First-principles data

* tetragonal SrNiGa₂Ge (I4mm, no. 107): r²SCAN crystallographic density D_x 6.27 g/cm³, E_compound − E_competing phases 50 meV/atom, atomisation energy per atom 3.70 eV per atom, DOS at E_F 0.40 per eV per atom
* rhombohedral CoAl₂VO₆ (R3, no. 146): r²SCAN crystallographic density D_x 4.70 g/cm³, E_compound − E_competing phases 65 meV/atom, atomisation energy per atom 5.99 eV per atom
* monoclinic TaSbO₄F₂ (C2, no. 5): r²SCAN crystallographic density D_x 6.22 g/cm³, E_compound − E_competing phases 4 meV/atom, atomisation energy per atom 5.47 eV per atom
* tetragonal NaSr₄SnSe₄ (P4̄, no. 81): r²SCAN crystallographic density D_x 4.35 g/cm³, E_compound − E_competing phases 46 meV/atom, atomisation energy per atom 4.07 eV per atom
* tetragonal Hf₄Te₃ (I4/mmm, no. 139): r2SCAN+rVV10 crystallographic density D_x 11.10 g/cm³, atomisation energy per atom 5.49 eV per atom, DOS at E_F 0.668 per eV per atom
* PbBe3O4 (Ama2): r²SCAN crystallographic density D_x 5.97 g/cm³, E_compound − E_competing phases 114 meV/atom, atomisation energy per atom 5.61 eV per atom
* AuGe7V16O48 (P1): r2SCAN+U crystallographic density D_x 5.13 g/cm³, E_compound − E_competing phases 80 meV/atom
* tetragonal NaLaOTe (P4/nmm, no. 129): r2SCAN+rVV10 crystallographic density D_x 5.36 g/cm³, E_compound − E_competing phases 83 meV/atom, atomisation energy per atom 5.10 eV per atom